First-principles data

At the transition-state theory on rev-vdW-DF2//r2SCAN+rVV10 level, Mo(CO)6 adsorbed on a full inhibitor layer of hexanethiol (bound by HexSH → C6H13S* + ½ H2; 5.6 per nm²), less one molecule per cell, on clean (100)-oriented TiN surface (cell footprint 1.78 nm²) (remark: not checked against measurements; with estimated vibrations) shows a 150 °C rate constant for desorption as the intact molecule, as log10(k/s⁻¹) of 12.6. At the transition-state theory on optB88-vdW//r2SCAN+rVV10 level, (cyclopentadienyl)tris(dimethylamido)hafnium adsorbed on a full inhibitor layer of hexanethiol (bound by HexSH → C6H13S* + ½ H2; 6.1 per nm²) on bare W(110) (1.48 nm² cell) (remark: not checked against measurements; with estimated vibrations) shows a 150 °C rate constant for desorption as the intact molecule, as log10(k/s⁻¹) of 11.3 and a 250 °C rate constant for desorption as the intact molecule, as log10(k/s⁻¹) of 12.8. At the transition-state theory on optB88-vdW//r2SCAN+rVV10 level, dicarbonyl(cyclopentadienyl)(ethyl)ruthenium adsorbed on a full inhibitor layer of aniline (bound by aniline → C6H6N* + ½ H2; 5.4 per nm²), less one molecule per cell, on bare (111) face of copper (cell footprint 1.48 nm²) (remark: not checked against measurements; with estimated vibrations) shows a 150 °C rate constant for desorption as the intact molecule, as log10(k/s⁻¹) of 10.3, a 250 °C rate constant for desorption as the intact molecule, as log10(k/s⁻¹) of 11.8 and a 350 °C rate constant for desorption as the intact molecule, as log10(k/s⁻¹) of 12.8. According to transition-state theory on r2SCAN+rVV10, tetrakis(ethylmethylamido)hafnium adsorbed on SiO2(101) (α-cristobalite, 4.9 surface Cl/nm²) (cell footprint 1.63 nm²) (remark: not checked against measurements) has a 150 °C rate constant for desorption as the intact molecule, as log10(k/s⁻¹) of 12.2. According to transition-state theory on optB88-vdW//r2SCAN+rVV10, MoO2Cl2 adsorbed on a full inhibitor layer of butanethiol (bound by BuSH + NH2* → C4H9S* + NH3; 3.4 per nm²) on Si(100)-(2×1), with one NH2 and one H on each dimer, and every NH2 on the same side of the row (1.18 nm² cell) (remark: not checked against measurements; with estimated vibrations) has a 250 °C rate constant for desorption as the intact molecule, as log10(k/s⁻¹) of 12.9. At the transition-state theory on rev-vdW-DF2//r2SCAN+rVV10 level, MoCl5 adsorbed on a full inhibitor layer of trimethoxy(propyl)silane (bound by Si(nPr)(OMe)3 + H* → SiC5H13O2* + CH4O; 2.5 per nm²) on amorphous HfO2 surface bearing 6.7 OH groups per nm² (cell footprint 1.19 nm²) (remark: not checked against measurements; one patch of a glass that a learned potential made; with estimated vibrations) shows a 250 °C rate constant for desorption as the intact molecule, as log10(k/s⁻¹) of 12.2. At the transition-state theory on rev-vdW-DF2//r2SCAN+rVV10 level, bis(ethylcyclopentadienyl)ruthenium adsorbed on a full inhibitor layer of acetic acid (bound by AcOH → C2H3O2* + ½ H2; 6.8 per nm²), less one molecule per cell, on bare Co(0001) (1.47 nm² cell) (remark: not checked against measurements; with estimated vibrations) shows a 150 °C rate constant for desorption as the intact molecule, as log10(k/s⁻¹) of 12.5. At the transition-state theory on rev-vdW-DF2//r2SCAN+rVV10 level, tetrakis(dimethylamido)hafnium adsorbed on a full inhibitor layer of aniline (bound by aniline + OH* → C6H6N* + H2O; 3.3 per nm²) on hydroxyl-covered hexagonal La2O3(0001) (OH coverage 10.0 nm⁻²) (cell footprint 1.20 nm²) (remark: not checked against measurements; the slab has a lower form; the surface has many forms, and lower ones may exist; with estimated vibrations) shows a 150 °C rate constant for desorption as the intact molecule, as log10(k/s⁻¹) of 12.5. According to transition-state theory on rev-vdW-DF2//r2SCAN+rVV10, GaCl3 adsorbed on a full inhibitor layer of (dimethylamino)trimethylsilane (bound by SiMe3(NMe2) + H* → SiC3H9* + C2H7N; 2.7 per nm²), less one molecule per cell, on amorphous Al2O3 surface bearing 7.2 OH groups per nm² (cell footprint 1.11 nm²) (remark: not checked against measurements; one patch of a glass that a learned potential made; the slab has a lower form; with estimated vibrations) has a 150 °C rate constant for desorption as the intact molecule, as log10(k/s⁻¹) of -4.1, a 250 °C rate constant for desorption as the intact molecule, as log10(k/s⁻¹) of 0.2 and a 350 °C rate constant for desorption as the intact molecule, as log10(k/s⁻¹) of 3.1. According to transition-state theory on ωB97M-V//r2SCAN+rVV10, tricarbonyl(2,3-dimethylbutadiene)ruthenium adsorbed on β-Si3N4(0001) covered with Cl (6.0 nm⁻²) and NH (6.0 nm⁻²) (cell footprint 1.50 nm²) (remark: not checked against measurements) has a 150 °C rate constant for desorption as the intact molecule, as log10(k/s⁻¹) of 12.7. At the transition-state theory on HSE06-D3(BJ)//r2SCAN+rVV10 level, tetrakis(dimethylamido)hafnium adsorbed on a full inhibitor layer of 3-hexyne (bound by hexyne + H* → C6H11*; 2.7 per nm²) on amorphous WO3 with an OH density of 4.1 nm⁻², as a model of native W oxide (cell footprint 1.46 nm²) (remark: not checked against measurements; a structure isn't fully relaxed; one patch of a glass that a learned potential made; with estimated vibrations) shows a 150 °C rate constant for desorption as the intact molecule, as log10(k/s⁻¹) of 12.0. According to transition-state theory on optB88-vdW//r2SCAN+rVV10, tricarbonyl(trimethylenemethane)ruthenium adsorbed on a full inhibitor layer of butanethiol (bound by BuSH + OH* → C4H9S* + H2O; 5.7 per nm²) on wurtzite CoO(0001) with 5.7 bridging OH per nm² (a model of cobalt's native oxide) (1.40 nm² cell) (remark: not checked against measurements; this method nearly closes the oxide's gap; with estimated vibrations) has a 150 °C rate constant for desorption as the intact molecule, as log10(k/s⁻¹) of 12.9. At the transition-state theory on rev-vdW-DF2//r2SCAN+rVV10 level, H2 adsorbed on amorphous MoO3 (OH coverage 4.1 nm⁻²) as native molybdenum oxide, functionalized via O-H* + MoO2Br2 → O-MoO2Br* + HBr (cell footprint 1.46 nm²) (remark: not checked against measurements; one patch of a glass that a learned potential made; the precursor's own reaction is doubtful) shows a 150 °C rate constant for desorption as the intact molecule, as log10(k/s⁻¹) of 12.3, a 250 °C rate constant for desorption as the intact molecule, as log10(k/s⁻¹) of 12.3, a 350 °C rate constant for desorption as the intact molecule, as log10(k/s⁻¹) of 12.3 and a 450 °C rate constant for desorption as the intact molecule, as log10(k/s⁻¹) of 12.2. According to transition-state theory on r2SCAN+rVV10, tricarbonyl(trimethylenemethane)ruthenium adsorbed on a full inhibitor layer of butyltrihydroxysilane (bound by Si(nBu)(OH)3 → SiC4H11O3* + ½ H2; 5.1 per nm²), less one molecule per cell, on bare Ru(0001) (1.57 nm² cell) (remark: not checked against measurements; the reference layer relaxed to a lower form; with estimated vibrations) has a 150 °C rate constant for desorption as the intact molecule, as log10(k/s⁻¹) of 12.3. According to transition-state theory on optB88-vdW//r2SCAN+rVV10, Mo(CO)6 adsorbed on a full inhibitor layer of hexanethiol (bound by HexSH → C6H13S* + ½ H2; 5.9 per nm²) on bare (110) face of molybdenum (cell footprint 1.54 nm²) (remark: not checked against measurements; with estimated vibrations) has a 150 °C rate constant for desorption as the intact molecule, as log10(k/s⁻¹) of 12.0 and a 250 °C rate constant for desorption as the intact molecule, as log10(k/s⁻¹) of 12.8.